Computed values

When a free-standing (100) film of 8 cation layers cut from rock salt (Fm-3m) AlN (2×2 cell, with 2 HF taken up on each face per 32 Å² cell) is calculated with r2SCAN+rVV10 (remark: not checked against measurements; it may have no barrier to the lower form; only metastable), the surface stress along the 5.70 Å cell edge (tensile positive) is 1.12 N/m, the surface stress in the in-plane direction orthogonal to the 5.70 Å edge of the surface cell (positive values tensile) is 1.12 N/m and the shear surface stress along the 5.70 Å cell edge (absolute value) is 0.00 N/m.